Benchmark for Cs2Zn(SO4)2·6H2O (P21/c)

Density. Calculations give 2.9 g/cm³ with DFT-r2SCAN. In the lab it is 2.8753 g/cm³ (293 K).